Within PBE+D3(BJ), trigonal NbMoSe₂S₂ (space group P3m1) is found to have a formation energy from the elements of -0.9 eV/atom.
rhombohedral GaAlS₃ (space group R3̄) was studied in DFT (PBEsol), where its lowest Γ-point phonon frequency excluding acoustic modes (imaginary reported as negative) equals 85.63 cm-1.